PET-OMAD-S (machine-learned potential) run on InGaTe2 in Pmn21 finished: formation energy = -0.2 eV atom⁻¹